Simulation summary

compound & symmetry & case & theory & remark & result \\
\hline
La6Co2Ni & P-31m & (11-20) surface, 10.3 Å film & mBEEF & - & calculated bandgap 0.00 eV \\
YAgSSe & No. 166 & - & LDA & - & average volume per atom 21.7 Å³ per atom \\
MnNiSn(11-20) slab & No. 194 & 6.5 Å thick film & r2SCAN+rVV10 & - & surface energy per unit area 1.44 J/m2 \\
LiO3 (lithium ozonide) & No. 44 & (010)-oriented surface, 9.9 Å thick film & optB88-vdW & doubtful: it includes the strain energy of another functional's geometry & surface energy per unit area 0.73 J/m2 \\